DFT results

A substitutional boron atom adjacent to a single vacancy in diamond cubic Si in No. 227 (charge 0, Cs symmetry, local vibrational mode: the 2nd highest of 2) was studied in HSE06 at r2SCAN's lattice, where its harmonic vibrational frequency (64-site supercell, single k-point) equals 687 cm-1.

An In atom (with a share of the trapped electrons; neighbours O at 2.08, 2.15 and 2.16 Å; nearest metal Zn at 2.74 Å; 1.78 Å from the defect) at an O vacancy holding one H (charge -1; as H on metal; the missing O was bonded to 1 In and 2 Ga; nearest metals Zn at 1.7 Å, In at 1.8 Å, In at 2.3 Å, In at 2.4 Å and Ga at 3.5 Å) in amorphous phase of In-Ga-Zn-O with 4:1:1 cation stoichiometry was studied in DFT (r2SCAN) (remark: a learned potential made the glass; metals trap two of the electrons, and in HSE06 such forms are almost never as stable as charge +1), where its additional s electron count in the atom's sphere compared with its defect-free value equals 0.12.

Within DFT (r2SCAN), a Ga atom (bonded to 4 O and 1 H; to 4 O without the defect; 2.14 Å from the defect) at interstitial H (charge -1; as H on metal; nearest metals In at 1.9 Å, Zn at 2.1 Å, Ga at 2.1 Å, Zn at 2.3 Å and In at 3.1 Å) in amorphous InGaZnO4 (remark: such values missed their lab check; a learned potential made the glass; usually not the lowest form at this charge) is found to have a ⁷¹Ga C_Q of 18.4 MHz and a quadrupolar asymmetry of 0.52.

A substitutional carbon impurity at the oxygen site adjacent to a substitutional gallium impurity at the silicon site in α-quartz SiO₂ (charge 0, spin 1/2, about C1 symmetry, nucleus: O with 1 C at 1.38 Å and 1 Si at 1.64 Å, 1.38 Å from the atom with the most spin) was studied in hybrid DFT (HSE06), where its smallest-magnitude principal value of the ¹⁷O hyperfine tensor equals 4.68 MHz, its ¹⁷O HFC principal value Aii (second largest in magnitude) equals 5.97 MHz, its largest-magnitude principal value of the ¹⁷O hyperfine tensor equals -60.6 MHz and its A_iso^core(¹⁷O) equals 17.1 MHz.